First-principles data

the study of doping limits (r2SCAN, against HSE06's band edges) gives AgGeF5 (space group C2/c) an n-type doping limit below the conduction band minimum of 1.33 eV.

r2SCAN predicts that CuAlTe2 (space group I-42d) has a formation energy of -0.42 eV/atom.

r2SCAN+rVV10 predicts that LiCdAlTe3 (space group C222_1) has a volumetric mass density of 4.69 g/cm3 and an energy relative to competing phases of 3 meV atom⁻¹.

r2SCAN predicts that a Hf5GaGe3(11-22) slab (space group P6_3/mcm) has a workfunction of 4.14 eV.